Simulation summary

* wurtzite GaN in P63mc: PBEsol GH 107.9 GPa, VRH Young's modulus 271.8 GPa, second-order elastic constant C11 345.3 GPa, second-order elastic constant C12 127.3 GPa, second-order elastic constant C13 91.47 GPa, second-order elastic constant C33 384.5 GPa; vs expt.: shear modulus = 121 GPa (hexagonal, Voigt average of measured single-crystal stiffnesses), Young's modulus = 294 GPa, C11 = 377 GPa (hexagonal, single crystal), C12 = 145 GPa (wurtzite, single crystal, bulk), C13 = 106 GPa (wurtzite, single crystal, bulk), C33 = 398 GPa (wurtzite)